DFT results

At the MACE-MPA-0 (machine-learned potential) level, Al3GaSc2N6 (#8) (-0.5% uniaxial strain parallel to [100]) shows an energy difference ΔE with respect to the unstrained lattice of 0.159 meV per atom and a uniaxial stress σ (positive in tension) of -1.058 GPa.